First-principles data

r²SCAN+rVV10 predicts that Ba₃Mn₂As₂Te₂ (space group I4/mmm) has a V/N of 29.3 Å³ per atom.